DFT results

α-cristobalite SiO2(101) with 4.9 single silanols per nm², etch step (*NH)2(*O)SiF + H2O(g) → (*NH)2SiF(OH) + *OH (H2O breaking the Si-O back bond; NH in place of two of the site's O neighbours), 1.63 nm² cell by r²SCAN+rVV10 => Si–O distance of the newly created bond at the product geometry 1.64 Å, O–H distance of the newly created bond at the product geometry 0.98 Å